Calculated properties

| formula | space group | system | method | remark | defect formation energy [eV] |
|---|---|---|---|---|---|
| PtSe | P4_2/m, tetragonal | neutral Se on the Pt site (site 1 of 3), 32-atom simulation cell, Se-rich chemical potentials | HSE06 | doubtful: it includes the strain energy of another functional's geometry | 0.9 |
| Sc8As3Te3Se | R-3m, rhombohedral | neutral Te-site vacancy, relative to the pure elements, supercell of 30 atoms | r²SCAN | - | 3.6 |
| In6AlPSb6 | P1, triclinic | neutral Al on the Sb site (site 4 of 6), relative to the pure elements, supercell of 28 atoms | HSE06 | doubtful: it includes the strain energy of another functional's geometry | 2.4 |
| Ti3B2 | P4/mbm, tetragonal | neutral Ti-site vacancy (12-fold site), 30-atom simulation cell, B-rich chemical potentials | SevenNet-l3i5 (machine-learned potential) | - | 0.8 |
| Tl2Au4S3 | Pmmn | neutral S-on-Au antisite (site 1 of 2), 36-atom cell, from the pure elements | HSE06 | - | 1.7 |
| La5YIn6 | C2/m | neutral In vacancy (next to 6 In, 7 La and 1 Y), 24-atom cell, from the pure elements | r2SCAN+SOC | doubtful: it includes the strain energy of another functional's geometry | 1.6 |
| Hf4N5 | I4/m, tetragonal | neutral N-site vacancy (4-fold site), 36-atom simulation cell, N-rich chemical potentials | PET-OMat-S (machine-learned potential) | - | 3.0 |
| Ba2Ir2SnSi | P4mm, tetragonal | neutral Si-site vacancy, relative to the pure elements, supercell of 24 atoms | r²SCAN | doubtful: it includes the strain energy of another functional's geometry | 3.8 |
| Ca3Pt2Ga9 | C2/m, monoclinic | neutral Ga-site vacancy (5-fold site), relative to the pure elements, supercell of 28 atoms | r2SCAN+SOC | doubtful: it includes the strain energy of another functional's geometry | 1.2 |
| Ta2Mo2C3 | P-1, triclinic | neutral Mo-site vacancy, relative to the pure elements, supercell of 28 atoms | MACE-MPA-0 (machine-learned potential) | - | 2.8 |
| Sc3PtZn3Si2 | P31m | neutral Xe interstitial, 27-atom cell, from the pure elements | PET-OMat-S (machine-learned potential) | - | 8.7 |
| NiCu15 | P-6m2, hexagonal | neutral O interstitial defect, 48-atom simulation cell, Cu-rich chemical potentials | LDA | doubtful: it includes the strain energy of another functional's geometry | -0.7 |
| Na4BrI3 | Pm-3m, cubic | neutral Br-site vacancy, relative to the pure elements, supercell of 32 atoms | MACE-MPA-0 (machine-learned potential) | - | 2.9 |
| Fe2ZnAl | P4/mmm, tetragonal | neutral Zn on the Al site, relative to the pure elements, supercell of 32 atoms | r2SCAN+rVV10 | doubtful: it includes the strain energy of another functional's geometry | 0.4 |
| InGa2Al5N8 | Pmm2 | neutral Al vacancy (site 4 of 4), 32-atom cell, from the pure elements | r2SCAN+rVV10 | - | 7.8 |
| TiNi4Au | F-43m | neutral H interstitial, 24-atom cell, from the pure elements | PET-OMat-S (machine-learned potential) | - | 0.2 |
| Zr2NbSi2 | P4/mbm | neutral Zr vacancy, 30-atom cell, from the pure elements | PBEsol | - | 4.9 |
| Cd5Zn3Se8 | Cm, monoclinic | neutral Zn-site vacancy (site 2 of 3), relative to the pure elements, supercell of 32 atoms | PET-MAD-S 1.6 (machine-learned potential) | - | 3.4 |
| VPtS4 | C2/m | neutral S vacancy (next to 2 Pt and 1 V), 36-atom cell, from the pure elements | rVV10 | - | 1.4 |
| YV4Cu3O12 | Im-3 | neutral Cu vacancy, 40-atom cell, from the pure elements | r²SCAN | doubtful | 0.3 |
| Pb4S2SeTe | P-1, triclinic | neutral Pb-site vacancy (next to 3 S and 3 Se), relative to the pure elements, supercell of 32 atoms | HSE06 | doubtful: it includes the strain energy of another functional's geometry | 2.6 |
| Sr3CuSn3 | P-1, triclinic | neutral H interstitial defect, relative to the pure elements, supercell of 28 atoms | optPBE-vdW | doubtful: it includes the strain energy of another functional's geometry | -0.1 |
| TiPtNiZn | I-4m2, tetragonal | neutral Pt-site vacancy, relative to the pure elements, supercell of 32 atoms | BEEF-vdW | doubtful: it includes the strain energy of another functional's geometry | 2.5 |
| ScInTe2 | R3m | neutral H interstitial, 28-atom cell, from the pure elements | r²SCAN | - | 0.4 |